First-principles data

TiAgCuAl(110) (P4mm), d_slab = 8.0 Å / DFT-LDA (remark: doubtful: it includes the strain energy of another functional's geometry) / surface energy per unit area 1.8 J/m^2
Hf2ZrMo3N6(10-10) (P-62m), d_slab = 8.8 Å / r2SCAN meta-GGA / surface energy per unit area 2.3 J/m^2
Nb2CN(11-20) (P3m1), d_slab = 7.7 Å / HSE06 hybrid DFT (remark: doubtful: it includes the strain energy of another functional's geometry) / surface energy per unit area 2.7 J/m^2
YIrGe(010) (Pnma), d_slab = 6.4 Å / rev-vdW-DF2 (remark: doubtful: it includes the strain energy of another functional's geometry) / surface energy per unit area 1.7 J/m^2
Ti4SnN2O (P-6m2), (11-20) surface, 7.6 Å film / DFT-LDA (remark: doubtful: it includes the strain energy of another functional's geometry) / surface energy per unit area 2.2 J/m^2
LaRuGe (P4/nmm), (100) surface, 8.6 Å film / DFT (PBEsol) / surface energy per unit area 1.3 J/m^2
Y2CuSe(100) (Cmcm), d_slab = 3.9 Å / r2SCAN meta-GGA / surface energy per unit area 1.2 J/m^2
Mg3Y3Au2Cu(10-10) (P-62m), d_slab = 19.6 Å / WC (remark: doubtful: it includes the strain energy of another functional's geometry) / surface energy per unit area 1.5 J/m^2
YScAl2N4(11-20) (R3m), d_slab = 6.2 Å / HSE06 hybrid DFT / surface energy per unit area 2.0 J/m^2
NbAu4(110) (I4/m), d_slab = 9.0 Å / HSE06 hybrid DFT (remark: doubtful: it includes the strain energy of another functional's geometry) / surface energy per unit area 1.2 J/m^2
Ni3In2 (P63/mmc), (10-11) surface, 8.5 Å film / MACE-MPA-0 (machine-learned potential) / surface energy per unit area 1.1 J/m^2
PuPd2Si2(100) (I4/mmm), d_slab = 4.0 Å / r2SCAN meta-GGA (remark: not the ground state) / surface energy per unit area 1.5 J/m^2
Nb5Cr(010) (Cmmm), d_slab = 6.7 Å / r2SCAN+rVV10 (remark: doubtful: it includes the strain energy of another functional's geometry) / surface energy per unit area 2.5 J/m^2
YAlN2(010) (Pna21), d_slab = 10.5 Å / optB88-vdW (remark: doubtful: it includes the strain energy of another functional's geometry) / surface energy per unit area 1.7 J/m^2
TiRh (Cmcm), (010) surface, 9.3 Å film / r2SCAN meta-GGA / surface energy per unit area 1.8 J/m^2
Rh2CoSe6 (C2/m), (110) surface, 14.3 Å film / DFT (PBEsol) / surface energy per unit area 1.3 J/m^2
Cd2Zn3S5 (Cm), (010) surface, 5.8 Å film / r2SCAN+D3(BJ) / surface energy per unit area 0.7 J/m^2
Sc5C(11-20) (R-3m), d_slab = 6.5 Å / HSE06 hybrid DFT (remark: doubtful: it includes the strain energy of another functional's geometry) / surface energy per unit area 1.5 J/m^2
Y3NiIn2Ga3 (P-62m), (10-10) surface, 6.1 Å film / r2SCAN+rVV10 / surface energy per unit area 1.2 J/m^2
BaAl2S4 (I422), (100) surface, 15.3 Å film / MACE-MPA-0 (machine-learned potential) / surface energy per unit area 0.3 J/m^2
Sc6GeSe2S3(010) (C2/m), d_slab = 5.6 Å / DFT-LDA (remark: doubtful: it includes the strain energy of another functional's geometry) / surface energy per unit area 1.2 J/m^2
MgCuP (P4/nmm), (001) surface, 12.2 Å film / DFT-LDA (remark: doubtful: it includes the strain energy of another functional's geometry) / surface energy per unit area 0.9 J/m^2
RhSbS (P213), (001) surface, 6.0 Å film / DFT (PBEsol) / surface energy per unit area 1.1 J/m^2
Fe2IrRh6 (C2/m), (100) surface, 12.4 Å film / optB88-vdW (remark: doubtful: it includes the strain energy of another functional's geometry) / surface energy per unit area 2.5 J/m^2